Calculated properties

r²SCAN+rVV10 predicts that Li3As(10-11) [P63/mmc]/CaSe(100) [Fm-3m] has a separation work of 0.77 J/m², a shortest nearest-neighbor distance across the interface of 2.48 Å and an interface dipole barrier of -0.48 eV.
r²SCAN+rVV10 predicts that Ir(111) on tetragonal zirconia-structured HfO2(101) (remark: this method failed a lab check: a work of adhesion's change between two substrates) has an ideal work of separation (W_sep) of 1.45 J/m², a work of adhesion (capped at twice the metal surface energy) of 1.45 J/m² and an angle of contact of 120 degrees.
r²SCAN+rVV10 predicts that I-42d CuAlTe2(110) on F-43m CuI(110) has a separation work of 0.72 J/m², a distance between the closest film and substrate atoms of 2.50 Å and an interface dipole potential step of 0.31 eV.
r²SCAN+rVV10 predicts that ZnTe(100) [F-43m]/MgSiAs2(101) [I-42d] has a separation work of 0.94 J/m², a shortest nearest-neighbor distance across the interface of 2.38 Å and an interface dipole barrier of -0.14 eV.